Calculated properties

When ZnBeSe₂ [No. 156] ([0001], [112̄0] shear strain component = +4.5%) is calculated with revPBE (remark: doubtful: the cell isn't fully relaxed), the calculated smallest direct gap is 2.200 eV.
We ran r²SCAN+rVV10 on PbSbS2Br [C2/m] and found that its volume is 28 Å³ per atom.
We ran DFT-PBEsol on ZrV3O8 [C2/m] (-3% uniaxial strain along [010]) and found that its density of states within about 0.4 eV of the Fermi level is 0.505 states/eV per atom, its spin polarisation near the Fermi level is 81.66 %, its largest spin moment on one atom is 0.986 μB, its energy relative to the unstrained cell is 9.006 meV/atom and its uniaxial stress, positive in tension is -9.629 GPa.
When Cd₄Sn₂Se₃Te₃ [No. 8] is calculated with MACE-MPA-0 (machine-learned potential), the bulk modulus is 28 GPa.
We ran Tersoff (force field) on ordered Ge₀.₁₂₅Si₀.₈₇₅ [No. 215] (ε_biax = -2.4% in the (001) plane) and found that its lowest optical phonon at the zone centre (negative if imaginary) is 194.8 cm⁻¹.
We ran HSE06@PBE on 4H diamond (carbon) [No. 194] and found that its calculated band gap is 5.7 eV. In experiments on C (diamond, Fd-3m), the band gap is 5.5 eV (298 K).
When GeSi3 [P-4m2] (-1.5% biaxial strain in the (100) plane) is calculated with GFN1-xTB (tight binding) (remark: doubtful: the gap is so narrow that the bands may be crossed or inverted), the calculated band gap is 0.1 eV.
When MnTiSr₂O₆ [No. 123] (ε_biax = +0.8% in the (001) plane) is calculated with DFT-PBEsol (remark: not the ground state), the largest spin moment on one atom is 2.585 μB, the energy relative to the unstrained cell is 1.571 meV/atom and the mean in-plane stress, positive in tension is 2.889 GPa.
When Al₈CuAg₃ [No. 21] (ε_biax = +1.6% in the (001) plane) is calculated with PBE+D3(BJ), the density of states within about 0.4 eV of the Fermi level is 0.335 states/eV per atom.
When K₂PtF₆ (potassium hexafluoroplatinate(IV)) [No. 164] is calculated with DFT (r2SCAN) (remark: without LO-TO splitting), the highest zone-center phonon is 594 cm⁻¹.
When CsNaGeF₆ [No. 216] (in the NaTlGeF₆ lattice) is calculated with DFT-PBEsol, the lowest optical phonon at the zone centre (negative if imaginary) is 100.1 cm⁻¹.
When zinc-blende germanium carbide is calculated with DFT (r2SCAN), the energy relative to the P3m1 structure is -1.06 meV/atom.
We ran PBE+D3 on ZnMgPI [No. 156] (at p = 4 GPa) and found that its electron effective mass is 0.21 electron masses.
We ran DFT-PBE on AlInCu₂O₄ [No. 164] and found that its electron effective mass is 0.52 electron masses.
We ran DFT-PBEsol on Re₃WB₈ [No. 44] (under biaxial strain of +2.4% in the (001) plane, other dimensions fixed) (remark: doubtful) and found that its energy relative to the unstrained cell is 28.52 meV/atom.
When an atomically thin sheet of ordered W₀.₅Mo₀.₅S₂ (uniaxial strain of +1% in the sheet plane, transverse to the shortest primitive vector) is calculated with hybrid DFT (HSE06), the calculated smallest direct gap is 2.315 eV.